Calculated properties

Si(OH)$_{2}$F–OSi(OH)$_{3}$ + H2O (aqueous Si–O cleavage assisted by HF, SiO$_{2}$ cluster model), 3 further explicit waters, etchant at 1 mol/L, associative path; PBE0-D3(BJ)/SMD//B3LYP-D4 (remark: this method missed its lab check; in ωB97M-V/SMD it lies below a neighboring minimum, so is no barrier from that side); ΔG‡(TS1) vs. separated reactants (Si–O formation, 25 °C): 43.6 kJ mol⁻¹
Si(GeH$_{3}$)$_{3}$-H + HF (Si-H cleavage in water, SiGe cluster model), 3 further explicit waters, etchant at 1 mol/L, associative path; ωB97M-V/C-PCM//B3LYP-D4 (remark: this method missed its lab check; in ωB97M-V/SMD it lies below a neighboring minimum, so is no barrier from that side); Gibbs energy change at 25 °C on going from the separated reactants to transition state 1 (Si-F formation accompanied by 2 H transfers): 96.4 kJ mol⁻¹
reaction of the OH⁻ ion with SiH(GeH$_{3}$)F-H (a cluster model of SiGe) in water that breaks the Si-H bond, 3 further explicit waters, etchant at 1 mol/L, associative path; ωB97M-V/SMD//B3LYP-D4 (remark: this method missed its lab check; no saddle was found, so a constrained structure stands in for it; in ωB97M-V/SMD it lies below a neighboring minimum, so is no barrier from that side); relative Gibbs energy of TS1 (Si-O bond forming and H transfer, 25 °C, separated reactants taken as zero): 30.3 kJ mol⁻¹
the aqueous cleavage of the Ge-Si bond of GeH(SiH3)F-SiH3 (a cluster model of SiGe) by HF, 3 further explicit waters, etchant at 1 mol/L, associative path; PBE0-D3(BJ)/SMD//B3LYP-D4 (remark: this method missed its lab check; in ωB97M-V/SMD it lies below a neighboring minimum, so is no barrier from that side); Gibbs energy change at 25 °C on going from the separated reactants to transition state 1 (Ge-F formation accompanied by 2 H transfers): 36.1 kJ mol⁻¹
aqueous Si-O hydrolysis of low-k OSG (cluster model Si(CH$_{3}$)(OH)$_{2}$-OSiH$_{3}$), 3 further explicit waters, in pure water, associative path; PBE0-D3(BJ)/SMD//B3LYP-D4 (remark: this method missed its lab check; in ωB97M-V/SMD it lies below a neighboring minimum, so is no barrier from that side); Gibbs energy change at 25 °C on going from the separated reactants to transition state 1 (Si-O formation accompanied by 2 H transfers): 95.8 kJ mol⁻¹; free energy of the second transition state (Si–O bond breaking and hydrogen transfer) with respect to the isolated reactants at 25 °C: 97.1 kJ mol⁻¹
the aqueous cleavage of the Si-N bond of Si(NH2)2F-NHSiH3 (a cluster model of silicon nitride) by NH3, 3 further explicit waters, etchant at 1 mol/L, associative path; DLPNO-CCSD(T)/CBS//B3LYP-D4 plus ωB97M-V/SMD solvation (remark: this method missed its lab check; the vibrations don't confirm a saddle); relative Gibbs energy of TS1 (Si-O bond forming and H transfer, 25 °C, separated reactants taken as zero): 52.3 kJ mol⁻¹
aqueous Si-O scission with the H$_{3}$PO$_{4}$/H$_{3}$O⁺ pair as the etchant (SiF$_{3}$-OSi(OH)$_{3}$ cluster for SiO$_{2}$), 3 further explicit waters, etchant at 1 mol/L, its parts already together, associative path; ωB97M-V/SMD//B3LYP-D4 (remark: this method missed its lab check; in ωB97M-V/SMD it lies below a neighboring minimum, so is no barrier from that side); relative Gibbs energy of TS1 (Si-O bond forming and H transfer, 25 °C, separated reactants taken as zero): 20.7 kJ mol⁻¹; ΔG of TS2 vs. separated reactants (Si–O formation, 25 °C): 35.8 kJ mol⁻¹
the aqueous cleavage of the Si-O bond of SiH-O at a corner of the cage Si4O6, whose other corners bear H (a cluster model of hydrogen silsesquioxane) by OH⁻, 3 further explicit waters, etchant at 1 mol/L, associative path; r²SCAN-D4/SMD//B3LYP-D4 (remark: this method missed its lab check; no saddle was found, so a constrained structure stands in for it); ΔG‡(TS1) vs. separated reactants (Si–O formation, 25 °C): 40.2 kJ mol⁻¹
Si–H cleavage reaction of SiH$_{2}$F-H with OH⁻ in water, 3 further explicit waters, etchant at 1 mol/L, associative path; PBE0-D3(BJ)/SMD//B3LYP-D4 (remark: this method missed its lab check; no saddle was found, so a constrained structure stands in for it; in ωB97M-V/SMD it lies below a neighboring minimum, so is no barrier from that side); relative Gibbs energy of TS1 (Si-O bond forming and H transfer, 25 °C, separated reactants taken as zero): 30.0 kJ mol⁻¹
the aqueous cleavage of the Si-C bond of SiF3-CH(SiH3)2 (a cluster model of SiC or SiCO) by OH⁻, 3 further explicit waters, etchant at 1 mol/L, associative path; r²SCAN-D4/SMD//B3LYP-D4 (remark: this method missed its lab check; no saddle was found, so a constrained structure stands in for it); ΔG‡(TS1) vs. separated reactants (Si–O formation, 25 °C): 34.4 kJ mol⁻¹
the aqueous cleavage of the Ga-O bond of Ga(OH)2(H2O)-OZn(OH)(H2O)2 (a cluster model of an oxide of In, Ga, Zn or Sn, such as IGZO or ITO) by oxalic acid, 3 further explicit waters, etchant at 1 mol/L, a path on which the metal first binds the new group; ωB97M-V/SMD//B3LYP-D4 (remark: this method missed its lab check; the vibrations don't confirm a saddle; includes the metal's uptake of water; the metal may hold too few waters; forms with a further bridge, which can be much lower, were left out); ΔG‡(TS1) vs. separated reactants (Ga–O formation, 25 °C): -18.1 kJ mol⁻¹
the aqueous cleavage of the Si-P bond of SiH2(OH)-PH2 (a cluster model of phosphorus-doped silicon) by HF2⁻, 3 further explicit waters, etchant at 1 mol/L, associative path; LC-ωPBE-D3(BJ)/SMD//B3LYP-D4 (remark: this method missed its lab check; no saddle was found, so a constrained structure stands in for it); ΔG‡(TS1) vs. separated reactants (Si–F formation, 25 °C): 48.0 kJ mol⁻¹
splitting of SiF$_{3}$–CH$_{3}$ (a cluster mimicking low-k organosilica) at the Si–C bond by OH⁻ under aqueous conditions, 4 further explicit waters, etchant at 1 mol/L, associative path; DLPNO-CCSD(T)/CBS//B3LYP-D4 plus ωB97M-V/SMD solvation (remark: this method missed its lab check; in ωB97M-V/SMD it lies below a neighboring minimum, so is no barrier from that side); relative Gibbs energy of TS1 (Si-O bond forming and H transfer, 25 °C, separated reactants taken as zero): 33.9 kJ mol⁻¹
the aqueous cleavage of the Ga-P bond of Ga(OH)2(H2O)-PH2 (a cluster model of GaP) by OH⁻, 4 further explicit waters, etchant at 1 mol/L, hydrolysis; ωB97M-V/SMD//B3LYP-D4 (remark: this method missed its lab check; the vibrations don't confirm a saddle; includes the metal's uptake of water; the metal may hold too few waters); ΔG(TS1) vs. separated reactants (Ga-O forms, Ga-P breaks, 25 °C): 36.0 kJ mol⁻¹
HF-induced Si–C bond rupture in Si(CH$_{2}$SiH$_{3}$)$_{2}$F-CH$_{2}$SiH$_{3}$ (a molecular model of SiC or SiCO) in aqueous media, 3 further explicit waters, etchant at 1 mol/L, associative path; PBE0-D3(BJ)/SMD//B3LYP-D4 (remark: this method missed its lab check; in ωB97M-V/SMD it lies below a neighboring minimum, so is no barrier from that side); Gibbs energy change at 25 °C on going from the separated reactants to transition state 1 (Si-F formation accompanied by 2 H transfers): 62.6 kJ mol⁻¹
wet chemical oxidation of the Si-Si bond of Si(OH)$_{3}$-SiH$_{3}$ (Si cluster model) with aqueous H$_{2}$O$_{2}$, 6 further explicit waters, etchant at 1 mol/L, multistep oxidation; r²SCAN-D4/SMD//B3LYP-D4 (remark: this method missed its lab check; in ωB97M-V/SMD it lies below a neighboring minimum, so is no barrier from that side); relative Gibbs energy of TS1 (Si-O bond forming and H transfer, 25 °C, separated reactants taken as zero): 54.6 kJ mol⁻¹